- OH-terminated α-cristobalite SiO2(101), 4.9 single SiOH/nm², reaction O-WF5* + AlMe3 → O-WMeF4* + AlMe2F (ligand swap with a co-reactant; following O-H* + WF6 → O-WF5* + HF; the grafted W is bonded to one O of the surface), 1.63 nm² supercell: transition-state theory on rev-vdW-DF2//r²SCAN+rVV10 (remark: not checked against measurements; a higher saddle may lie on the way; a lower path may exist) log10 of the number of barrier crossings per second per free site from the gas at 1 Torr, 100 °C -1.4, log10 of the number of barrier crossings per second per free site from the gas at 1 Torr, 200 °C -1.4, log10 of the number of barrier crossings per second per free site from the gas at 1 Torr, 300 °C -1.4, log10 of the number of barrier crossings per second per free site from the gas at 1 Torr, 400 °C -1.4, log₁₀ of the first-order rate constant for reaction from the adsorbed state, in s⁻¹, at 100 °C 0.8, log₁₀ of the first-order rate constant for reaction from the adsorbed state, in s⁻¹, at 200 °C 3.1
- MoC (P-6m2), Rh migration by the vacancy mechanism, on Mo's site, paired with a vacancy of Mo: r2SCAN (remark: not checked against measurements) impurity–vacancy binding energy (positive if attractive) 0.51 eV
- SiMe4 adsorbed on 4H-SiC(0001), with one H on each top Si atom, adsorbed without dissociation, 1.02/nm²: RPBE-D3//r²SCAN+rVV10 (remark: not checked against measurements) adsorption energy E_ads (negative = exothermic) -0.31 eV
- clean Rh(111) surface, intact adsorbed WCl5, adsorbate coverage of 1.01 per nm²: r²SCAN on r²SCAN+rVV10 geometries (remark: includes a rearrangement of the slab; may be in another magnetic state; at best metastable, as a reacted form is lower) post-adsorption work function φ 5.53 eV
- thermal atomic layer deposition of RuAl from sequential pulses of Ru(acac)3 and Al(C2H5)3 on the Al-terminated RuAl(100) surface, doses: 10 Pa for 2 s then 100 Pa for 10 s, with 5 s purges, acac: acetylacetonate: a mean-field microkinetic model on optB88-vdW//rev-vdW-DF2 (worse than guessing on published processes) (remark: this model missed its lab check; the model has no sink for the precursor's carbon, so any that stays limits growth; saturation is unsure, as dense layers rebuild the surface; no growth of RuAl, with solid Al2O3 favoured; that may be false, as this functional puts deposition too far uphill; the co-reactant alone keeps depositing its own metal; not yet steady; a gap in growth may be false, as a full layer can jam in the model) net Al GPC at 300 °C 0.084 atoms/nm², net Ru GPC at 300 °C 0.00 atoms/nm²
- germanium (100) surface in the 2×1 reconstruction with one hydrogen atom at each end of every dimer, etch step (*Ge)2GeCl2 → the surface without it + GeCl2(g) (GeCl2 leaving; once the site has reacted with 1 HCl), cell area 1.28 nm²: r²SCAN+rVV10 outward dipole difference per cell, μ_final − μ_initial, between the surfaces after and before the step, with any gaseous product desorbed 0.18 e Å
- reactant complex of the gas-phase protolysis Ti(N(CH3)2)4 + CH3CH(CH3)OH → Ti(CH3CH(CH3)O)(N(CH3)2)3 + HN(CH3)2, total electron spin 0: PBE0-D3(BJ)//ωB97X-D3(BJ) (remark: not checked against measurements) ΔH(298 K) relative to separated reactants -29.3 kJ/mol
- amorphous 3:1:1 indium-gallium-zinc oxide, O atom (bonded to 2 In and 2 Zn; to 3 In and 1 Zn without the defect; 3.79 Å from the defect) at an O vacancy (charge +2; the missing O was bonded to 3 In; nearest metals In at 2.4 Å, In at 2.5 Å, In at 3.0 Å, Zn at 3.1 Å and In at 3.2 Å): r2SCAN (remark: such values missed their lab check; a learned potential made the glass) NQCC C_Q for ¹⁷O 1.92 MHz, quadrupolar asymmetry 0.35
- Nb substituting for one Pd atom in the first layer of the Pd(100) surface: r²SCAN+rVV10 on rescaled rev-vdW-DF2 geometries (remark: the same calculation in rev-vdW-DF2 missed its lab check on pure metals) substitution energy of Nb for Pd relative to bulk Nb and bulk Pd -1.96 eV, segregation energy E_seg with respect to the same type of site at a depth of 3.9 Å (negative if this site is favoured) 1.02 eV
- Si–Ge bond cleavage in Si(GeH3)2(OH)-GeH3 (SiGe cluster model) by OH⁻ and N(CH3)4⁺ in aqueous solution, associative route in 1 M pre-associated etchant with 3 extra explicit solvent waters: PBE0-D3(BJ)/SMD//B3LYP-D4 (remark: this method missed its lab check; ωB97M-V's barriers for Ge and SiGe are far above those from measured etch rates) maximum Gibbs energy rise from the reactants or any minimum to a later transition state at 25 °C 61.9 kJ/mol, base-10 logarithm of the per-bond Eyring rate in s⁻¹ at 25 °C and a pre-associated etchant concentration of 1 mol L⁻¹ 1.9
- a single Ru adatom on Co(0001) with a quarter monolayer of I: r²SCAN+rVV10 (remark: not checked against measurements; the search for paths was incomplete; the added element's arrangement is assumed) adatom migration barrier for hopping in the second most favourable direction 0.355 eV
- the reactant complex of the gas-phase protolysis Rh(CH3O)2Cl + CH3OH → Rh(CH3O)3 + HCl, singlet: PW6B95-D3(BJ)//ωB97X-D3(BJ) (remark: not checked against measurements) ΔH(298 K) relative to separated reactants -57.0 kJ/mol
- monoclinic HfO2 (P21/c), substitutional Se on the O site, charge +1, spin 1/2, on the O site with 3 Hf at a mean 2.08 Å, about C1 symmetry, nucleus: O with 4 Hf at 2.13 to 2.32 Å, 2.93 Å from the atom with the most spin: HSE06 (remark: this charge is never the stable one) ¹⁷O principal hyperfine coupling constant (smallest in magnitude) -6.63 MHz, intermediate-magnitude principal value of the ¹⁷O hyperfine tensor -6.78 MHz, largest-magnitude principal value of the ¹⁷O hyperfine tensor -15.4 MHz, A_iso^core(¹⁷O) 2.20 MHz
- a 2-atom Fe cluster on Ti(0001), lowest form found, unreacted with the surface: PBEsol (remark: the same calculation in r2SCAN+rVV10 missed its lab check; includes a change of the slab's own moment; the program warned about an electronic state; the slab's magnetism may be an artefact; its magnetic state differs between methods) island binding energy per atom with respect to well-separated adatoms (> 0 if bound) -0.05 eV, ΔE for detaching one adatom to infinite separation on the surface -0.09 eV
- α-Al2O3 (0001) (hydroxylated, bridging OH: 15.3 nm⁻²), C atom (in a molecule with no bond to the surface; bonded to 2 H, N and C) of intact adsorbed (3-aminopropyl)triethoxysilane, adsorbate coverage of 0.73 per nm²: r²SCAN ΔSCF on r²SCAN+rVV10 geometries (remark: its lab check passed, but had no case like this) C 1s core-level binding energy (CLBE, from the surface's pre-adsorption vacuum level, aligned to one measured peak) 290.68 eV
- MoSi2 (I4/mmm), Be on Si's site, rich limits set by the pure elements or spontaneous vacancies, ignoring other compounds: PBEsol on r²SCAN geometries (remark: not checked against measurements; may not be converged with the cell's size) dissolution energy of Be from bulk Be (Mo-rich) -0.24 eV, dissolution energy of Be from bulk Be (Si-rich) 0.66 eV
- CoSi2 (Fm-3m), H_i diffusion, tunneling neglected, 1 bar H2, assuming a dilute solution and no compound formation: r²SCAN+rVV10 + harmonic transition-state theory on rescaled r²SCAN geometries and vibrations (remark: not checked against measurements) log₁₀[Φ/(atoms m⁻¹ s⁻¹)] at 100 °C 4.6, log₁₀[Φ/(atoms m⁻¹ s⁻¹)] at 400 °C 11.1, log₁₀[Φ/(atoms m⁻¹ s⁻¹)] at 800 °C 14.1
- TiB2 (P6/mmm), dissolved Y, rich limits set by the pure elements or spontaneous vacancies, ignoring other compounds: PBEsol on r²SCAN geometries (remark: the same calculation in r2SCAN missed its lab check; may not be converged with the cell's size; this route is in doubt) Q (V_Ti mechanism, equilibrium, Ti-rich, from the most stable site) 11.69 eV, activation energy for Ti-vacancy-mediated diffusion at equilibrium under B-rich conditions, referenced to the most stable site 8.30 eV
- AlN, H interstitial defect next to substitutional Ge on the Al site, charge -1, spin 1/2, about Cs symmetry, nucleus: H with 1 Ge at 1.66 Å and 2 Al at 1.85 Å, part of the defect, 1.66 Å from the atom with the most spin: PBEsol on HSE06 geometries (remark: this charge is never the stable one) ¹H Fermi contact coupling 9.22 MHz, axial component b of the ¹H hyperfine tensor (with A∥ = a + 2b) 2.21 MHz, Voronoi spin population of the atom 0.011 electrons
- amorphous 1:1:2 indium-gallium-zinc oxide, O atom (neighbours Zn at 1.88 Å (which has 3 O), In at 2.12 Å (5 O), In at 2.19 Å (5 O); 2.44 Å from the defect) at an O vacancy (charge +2; the missing O was bonded to 1 In and 3 Zn; nearest metals In at 2.1 Å, Zn at 2.3 Å, Zn at 2.5 Å, Zn at 2.8 Å and Ga at 3.4 Å), 1 eV smearing, energy calibration from the experimental ZnO peak position: r²SCAN with half a core hole (remark: not checked against measurements; a learned potential made the glass) absolute height of the 1st of 3 peaks in the oxygen K-edge absorption spectrum 1.08 Mb, O K-edge XAS intensity at the top of peak 2 of 3 (as a cross section) 0.81 Mb, σ_abs at the 3rd of 3 O K-edge peaks 0.82 Mb
- aqueous HF etching step breaking the Si-O bond of Si(OH)3-OSi(CH3)3 (silylated oxide or low-k film cluster model), microsolvated by 3 extra waters, 1 mol/L etchant, associative route: ωB97M-V/SMD//B3LYP-D4 (remark: this method missed its lab check) gas-phase electronic contribution to ΔG‡ at 25 °C 24.6 kJ/mol, solvation part of ΔG_act (continuum model, T = 25 °C) -27.2 kJ/mol, zero-point energy contribution to the Gibbs free energy of activation at 25 °C 7.4 kJ/mol, thermal contribution to the activation enthalpy (excluding zero-point energy) at 25 °C -4.0 kJ/mol, entropic component of the activation free energy (−TΔS, 25 °C) 61.9 kJ/mol
- gas-phase reaction Co(triaz)2 → Co(triaz) + triaz, triaz: 1,3-diisopropyltriazenido: a collision-limit estimate on r²SCAN-D4//PBE0-D3(BJ) (remark: not checked against measurements; a ground state's spin is unsure) log₁₀ of the upper-bound high-pressure-limit rate coefficient in s⁻¹ at 200 °C -18.5, log₁₀ of the upper-bound high-pressure-limit rate coefficient in s⁻¹ at 300 °C -11.7, log₁₀ of the upper-bound high-pressure-limit rate coefficient in s⁻¹ at 400 °C -6.8
- Si(111), with one H on each top Si atom, after 7.8 exchanges per nm² of H for Cl, one impact of a neutral 25 eV Ar atom, incident along the normal, on a line that passes 1.72 Å from Cl 2.1 Å above the top and 1.72 Å from Si at the top, slab at 0 K: RPBE molecular dynamics (remark: not checked against measurements; one trajectory, not a mean) relaxed depth of the Ar that stays, relative to the highest host atom, positive downward 1.7 Å, distance from the Ar that stays to the nearest Si atom (after relaxing) 2.68 Å, count of broken slab bonds among the remaining atoms after relaxation 1, number of new bonds in the slab between the atoms that remain, after relaxing 0.00
- HfC (Fm-3m), vacancy-mediated Ir diffusion, substituting for Hf, as a complex with a vacant Hf site: RPBE on r²SCAN geometries (remark: the same calculation in r2SCAN missed its lab check) activation energy of diffusion at a fixed vacancy concentration 3.94 eV